[r²SCAN+rVV10 on r²SCAN geometries] molybdenum (Mo) (Im-3m), (100) cleavage through a layer of substitutional Au on Mo sites, gold sheet concentration 2.52/nm², equivalent to 1 in every 4 primitive planar cells, neutral supercell, split at an interlayer distance of 1.58 Å (remark: the same calculation in r2SCAN missed its lab check; r2SCAN probably overstates the clean faces' magnetism): change in the relaxed work of separation per Au atom (its segregation energy from the crystal to the new surface, negative if it embrittles) = -2.74 eV, relative change in the relaxed work of separation (from the pure crystal's) = -14.8 %